crystal  space group  system  functional  result
TiSi2  Fddd  Br trapped at a vacancy of Si, Br next to 5 Ti and 9 Si  r2SCAN  shortest Br-Ti interatomic distance 2.55 Å; shortest Br-Si interatomic distance 2.80 Å; Br offset from the closest perfect-lattice Si position (a vacancy) 0.04 Å
cubic titanium tetrabromide  -  -  rev-vdW-DF2  shortest Br-Ti interatomic distance 2.329 Å